With r²SCAN, we obtain for Al_Zr-W_Hf in HfZrO4 (hafnium zirconate) (No. 7) (+1 charge state, polar o-phase, Hf and Zr ordered on alternate (001) planes) (remark: such values missed their lab check, which had only other elements) a Hf 4f E_B(defective) − E_B(pristine) in the initial-state picture for an atom 3.1 Å from the defect centre of 0.29 eV, a Zr 3d E_B(defective) − E_B(pristine) in the initial-state picture for an atom 3.1 Å from the defect centre of 0.34 eV and a Hf 4f E_B(defective) − E_B(pristine) in the initial-state picture for an atom 5.3 Å from the defect centre of -0.01 eV.